Simulation summary

1. intermetallic YAuBi2 in C2/m, no. 12, neutral vacancy on the Y sublattice (VY), 32 atoms per supercell: HSEsol density of states within about 0.4 eV of the Fermi level 0.397 states/eV per atom
2. tantalum vanadium silicide (TaV2Si6) in C222, no. 21, W-for-Ta substitution (W_{Ta}), 1 out of 4: HSE06 hybrid DFT density of states within about 0.4 eV of the Fermi level 0.285 states/eV per atom
3. lanthanum niobium carbide (La2Nb25C27) in Immm, no. 71, dopants close together: HSE06 hybrid DFT density of states within about 0.4 eV of the Fermi level 0.286 states/eV per atom
4. Ta2Nb4C3N3 in P-3m1, no. 164, neutral vacancy on the Nb sublattice (VNb) (site 1 of 2), 48 atoms per supercell: DFT (PBEsol) density of states within about 0.4 eV of the Fermi level 0.315 states/eV per atom
5. CaCoSi in P4/nmm, (100) surface, 17.4 Å film: DFT (PBEsol) surface energy 1.41 J/m²
6. Cu3PSe4 (copper selenophosphate) in Pmn21, no. 31, I-for-Se substitution (ISe) (site 3 of 3), 1 out of 16: r2SCAN meta-GGA substitution energy 0.85 eV
7. Hf3Ta2S2Se8 in Cm, no. 8, neutral vacancy on the Ta sublattice (VTa) (next to 1 S and 5 Se), 30 atoms per supercell: HSE06+D3(BJ) density of states within about 0.4 eV of the Fermi level 0.199 states/eV per atom
8. Y5Ge3C in P63/mcm, no. 193, Si-for-Ge substitution (SiGe), 1 out of 12: DFT-LDA (remark: doubtful: it includes the strain energy of another functional's geometry) substitution energy 0.37 eV
9. yttrium ruthenium gallium boride (YRu2Ga2B) in P4/mmm, no. 123, Mn-for-Ru substitution (MnRu), 1 out of 8: HSE06 hybrid DFT (remark: doubtful: it includes the strain energy of another functional's geometry) substitution energy 2.86 eV
10. CrRu2 in C2/m, (100) surface, 18.5 Å film: DFT (PBEsol) density of states within about 0.2 eV of the Fermi level 1.074 states/eV per atom
11. Ta2NbIn2S6 in C2, neutral S interstitial, 33-atom cell, from the pure elements: DFT (PBEsol) defect formation energy 0.49 eV
12. (001)-oriented intermetallic VCuAl surface in P4/nmm, no. 129, 8.4-Å-thick slab: r2SCAN meta-GGA density of states within about 0.2 eV of the Fermi level 0.557 states/eV per atom
13. InAl2As2Sb in P3m1, neutral Sb vacancy (next to 4 In), 48-atom cell, from the pure elements: r2SCAN+rVV10 (remark: doubtful) defect formation energy 0.70 eV
14. V8Cr in I4/mmm, (100) surface, 8.8 Å film: DFT (PBEsol) calculated band gap 0.00 eV
15. ordered Cd0.5Hg0.5C2N2S2 in P1, no. 1, neutral interstitial C (C_{i}), 28-atom cell, chemical potentials of the pure elements: DFT (PBEsol) (remark: doubtful: it relaxed to a cell whose proportions differ from the given one's by over 8%) defect formation energy 2.50 eV
16. intermetallic ScTi2Co3 in P4/mmm, no. 123: r2SCAN meta-GGA density of states within about 0.4 eV of the Fermi level 0.442 states/eV per atom, spin polarisation near the Fermi level 64.94 %, largest spin moment on one atom 1.333 μB